According to MACE-MPA-0 (machine-learned potential), BiGaSb2Te6 (space group R3m) (remark: doubtful: it includes the strain energy of another functional's geometry) has an E<sub>form</sub> of -0.2 eV per atom.